Calculated properties

compound; symmetry; system; theory; remark; conduction band minimum below the vacuum level [eV]
indium(III) sulfide; Cm; 2D form, 1-layer; rVV10; doubtful; 5.4